rhombohedral Cr4 Mg1 O8 [R-3m, No. 166] by r2SCAN+U => field gradient Vzz (Mg) -0.28 ×10²¹ V/m², field gradient's asymmetry (Mg) 0.00, quadrupole coupling size (Mg) 1.34 MHz, highest NQR line (Mg) 0.401 MHz
Y2IrCu [P4/mmm] by r2SCAN meta-GGA => mean Bader basin volume (Y) 15.0 Å³, mean Bader basin volume (Ir) 29.2 Å³, mean Bader basin volume (Cu) 21.7 Å³
HfOs2 Laves phase, 189Os Mössbauer parameters by r2SCAN meta-GGA => mean isomer shift against a source of ¹⁸⁹Ir -1.25 mm/s
monoclinic Ga2 Na8 O7 [P2_1/c, No. 14] by r2SCAN + SOC => valence spin splitting 0.00 meV, valence spin splitting coefficient α 0.00 eV Å, conduction spin splitting 0.00 meV, conduction spin splitting coefficient α 0.00 eV Å
tetragonal O6 U1 V2 [P4_2/mnm, No. 136] by r2SCAN+U => nearest neighbours (V–O) 1.98 Å, nearest neighbours (U–O) 2.06 Å
hexagonal K6 Mg1 S4 [P6_3mc, No. 186] by r2SCAN+rVV10 => energy above hull 0.0 meV/atom, cohesive energy 3.20 eV/atom, density 2.01 g/cm³
RhGeTe4 [C2/m] by r2SCAN+rVV10 => nearest neighbours (Rh–Te) 2.65 Å, nearest neighbours (Ge–Te) 2.77 Å
monoclinic La1 Sm2 Te6 Tl3 [C2/m, No. 12] by r2SCAN+rVV10 => distance to the next valence band 0.88 eV